| Compound | Symmetry | Case | Theory | E$_{surf}$ [J/m²] |
|---|---|---|---|---|
| Y$_2$RaF$_8$ | C2/m | (100) slab | DFT (r2SCAN) | 0.52 |
| Y$_5$As$_4$S | Immm | (105) slab | DFT (r2SCAN) | 0.73 |
| CaSrP$_2$ | P$\bar{6}$2m | (11$\bar{2}$0) slab | DFT (r2SCAN) | 0.78 |
| ReHf | Pm$\bar{3}$m | (211) slab | DFT (r2SCAN) | 2.98 |